DFT results

## GdYS3 (space group Pnma)
r²SCAN results
E_form: -2.38 eV per atom

## MoGa12Al6 (space group R-3)
r²SCAN results
worst-axis ρ0λ: 17.3 ×10⁻¹⁶ Ω m²

## Ti2CrNiIr2Al2 (space group P-4m2)
r²SCAN results
volume per atom: 13.7 Å^3/atom

## cubic InZnMgCa (space group No. 216)
r²SCAN results
volume per atom: 22.7 Å^3/atom

## orthorhombic tricopper silicide (space group No. 59)
r²SCAN results
elastic stiffness C44: 67.3 GPa
elastic stiffness C55: 59.7 GPa
elastic stiffness C66: 70.8 GPa

## CsNpCuPo3 (space group Cmcm)
r2SCAN+rVV10 results
volume per atom: 36.8 Å^3/atom

## trigonal Al₂TlLiBr₈ (space group No. 147)
r2SCAN+rVV10 results
closest Al–Br contact distance: 2.30 Å
closest Li–Br contact distance: 2.72 Å
closest Tl–Br contact distance: 3.73 Å

## monoclinic Ta₃CS₃ (space group No. 11)
r²SCAN results
number of 5d electrons per tantalum atom in filled states: 3.8
number of 2p electrons per carbon atom in filled states: 3.3
occupied C 2p band center relative to the Fermi level: -5.43 eV
number of 3p electrons per sulfur atom in filled states: 4.5
occupied S 3p band center relative to the Fermi level: -4.47 eV

## orthorhombic NiSc₄Ge₃ (space group No. 25)
r²SCAN results
electric field gradient Vzz at Ni: 2.55 ×10²¹ V/m²
asymmetry parameter η of the Ni EFG tensor: 0.17
abs(CQ) for Ni: 9.97 MHz
Ni NQR frequency ν_NQR (highest line): 5.01 MHz

## NbPd14Zn (space group P4/mmm)
r²SCAN results
average partial charge on niobium by Bader partitioning: 1.58 e
average partial charge on palladium by Bader partitioning: -0.16 e
average partial charge on zinc by Bader partitioning: 0.60 e

## cubic cobalt(II) fluoride (space group No. 205)
HSE06 results
calculated energy band gap: 5.02 eV

## monoclinic Fe₂Sb₃As (space group No. 6)
r²SCAN results
elastic stiffness C44: 50.7 GPa
elastic stiffness C55: 95.2 GPa
elastic stiffness C66: 82.0 GPa
elastic stiffness C15: 3.9 GPa
elastic stiffness C25: 8.0 GPa
elastic stiffness C35: -7.2 GPa